First-principles data

AlB2FeO6 [R-3]; r2SCAN + spin-orbit coupling; orbital moment per Fe atom for M ∥ [0 1 0.01]: 0.016 μB; orbital moment per Fe atom for M ∥ [1 0.49 0.13]: 0.015 μB
B2CaS4 [Pbcn], for T = 300 K; r2SCAN meta-GGA; κL ∥ b (within one 100 nm grain): 3.1 W/m·K; lattice thermal conductivity κL of an individual 100 nm crystallite along the c axis: 0.73 W/m·K